Computed values

When HfZr₃S₈ (#166) is calculated with r²SCAN+rVV10, the exfoliation energy is 16.0 meV/Å², the E_exf is 62 meV atom⁻¹, the exfoliation energy from a more stable stacking is 17.9 meV/Å² and the monolayer ionization energy is 6.77 eV.